Calculated properties

- orthorhombic FeSi2: DSH calculated lowest direct band-gap energy E_dir 1.573 eV [experiment: smallest direct gap 0.85 eV (β, 298 K, optical measurements)]
- Nb4Mo3Ru (space group #47), under biaxial strain of +1% in the (001) plane: r²SCAN cell length a 3.230 angstrom, lattice parameter b 4.580 angstrom, lattice parameter c 8.990 angstrom, volumetric mass density 9.497 g cm⁻³, nearest-neighbor distance averaged over all atoms 2.758 angstrom, min. Nb–1NN distance 2.740 angstrom
- Hf4Fe4Cu2Rh2AlIn3 (space group Fmm2), -1% biaxial strain in the (001) plane: HSE calculated E_gap 0.00 eV
- Al2InAs3 (space group Cmc21): HSE calculated E_gap 2.00 eV
- MgPb3Se2Te2 (space group #35): HSE strong optical absorption onset E_onset at 10 μm⁻¹ 1.942 eV, R(589 nm) 45.55 %, n(589 nm) 5.039, k (589 nm) 0.740, k (193 nm) 1.574
- MnCoSe2 (space group #115): HSE (remark: doubtful) total magnetic moment per atom 0.50 μ_B/atom
- C2H4N2Se2 (space group #14), 1 GPa: rVV10 effective mass of electrons 1.27 m₀
- Y3Cu4Ge4 (space group #71), uniaxially strained by -1.5% along [001]: GGA-PBEsol (remark: doubtful: the average over energy may be far from the value at the Fermi level itself, and can even change the other way) density of states within about 0.4 eV of the Fermi energy 0.249 states/eV per atom
- Zr2Ti2CrN5 (space group #8), magnetic configuration: parallel: LDA highest spin magnetic moment among all atomic sites 1.734 μB
- V4AgAuS8 (space group #8), 1.5 GPa: r²SCAN cell length a 6.366 angstrom, lattice parameter b 14.97 angstrom, lattice parameter c 6.349 angstrom, volumetric mass density 4.850 g cm⁻³, nearest-neighbor distance averaged over all atoms 2.314 angstrom, min. Ag–1NN distance 2.319 angstrom
- Ta4Pt5Pd (space group #123), uniaxially strained by +1.5% along [100]: HSE cell volume per atom 16.0 Å3/atom
- C10H9BrN2O (space group #2): rVV10 (remark: without LO-TO splitting) ω_max(Γ) 3196 cm^-1
- LaRuPbSi (space group #11): MACE-MPA-0 (machine-learned potential) VRH shear modulus G 35.47 GPa, E_Hill 92.79 GPa, polycrystalline Poisson's ratio ν (Hill average) 0.308, longitudinal wave speed cL in a polycrystal 3.837 km s⁻¹, vt (polycrystal) 2.022 km s⁻¹, elastic Debye temperature θD 237.6 K
- Au2CuSn4 (space group #166): GGA-PBEsol cell volume per atom 22.3 Å3/atom
- KOsF6 (space group #148): LDA (remark: doubtful) hole effective mass mh* harmonically averaged over directions 6.294 m₀
- Ni5AgP (space group P4/mmm): PET-OMat-S (machine-learned potential) VRH shear modulus G 60.91 GPa, E_Hill 163.3 GPa, elastic tensor component C11 233.7 GPa, elastic tensor component C12 148.9 GPa, elastic tensor component C13 132.4 GPa, elastic tensor component C33 238.3 GPa